| formula | symmetry | functional | result |
|---|---|---|---|
| Ca2NAt | #166 | r2SCAN shifted to the HSE06 gap + SOC | ordinary refractive index at 589 nm 2.57; n (E ∥ c, λ = 589 nm) 2.66 |
| CsK2TaPo4 | #121 | r2SCAN+rVV10 shifted to the HSE06 gap | ordinary refractive index at 589 nm 3.04; n (E ∥ c, λ = 589 nm) 2.96 |
| SrCuInP2 | #12 | r2SCAN shifted to the HSE06 gap | refractive index n for 589 nm light polarised at 26° to the c axis 3.31; b-axis refractive index at 589 nm 3.37; RI at 589 nm (vibration direction 39° from a) 3.56 |
| RbKSbF5 | #63 | r2SCAN+rVV10 shifted to the HSE06 gap | refractive index at 589 nm for light polarized along a 1.61; b-axis refractive index at 589 nm 1.55; n (E ∥ c, λ = 589 nm) 1.61 |
| Rb2Cu2SeS | #38 | r2SCAN+rVV10 shifted to the HSE06 gap | refractive index at 589 nm for light polarized along a 2.58; b-axis refractive index at 589 nm 1.86; n (E ∥ c, λ = 589 nm) 2.14 |
| Co(OH)F | #160 | r2SCAN+U+rVV10 shifted to the HSE06 gap | ordinary refractive index at 589 nm 1.62; n (E ∥ c, λ = 589 nm) 1.59 |
| YMoB4 | #55 | r2SCAN shifted to the HSE06 gap | refractive index at 589 nm for light polarized along a 3.73; b-axis refractive index at 589 nm 4.06; n (E ∥ c, λ = 589 nm) 3.83 |
| CsAlPH | #186 | r2SCAN shifted to the HSE06 gap | ordinary refractive index at 589 nm 2.47; n (E ∥ c, λ = 589 nm) 2.28 |
| ZnNi2F6 | P42/mnm | r2SCAN+U shifted to the HSE06 gap | ordinary refractive index at 589 nm 1.54; n (E ∥ c, λ = 589 nm) 1.57 |
| TlAtBr2 | #166 | r2SCAN+rVV10 shifted to the HSE06 gap | ordinary refractive index at 589 nm 1.92; n (E ∥ c, λ = 589 nm) 2.74 |
| B2SO6 | #72 | r2SCAN shifted to the HSE06 gap | refractive index at 589 nm for light polarized along a 1.65; b-axis refractive index at 589 nm 1.66; n (E ∥ c, λ = 589 nm) 1.65 |
| Zn3In2Te6 | #146 | r2SCAN+rVV10 shifted to the HSE06 gap | ordinary refractive index at 589 nm 3.27; n (E ∥ c, λ = 589 nm) 3.23 |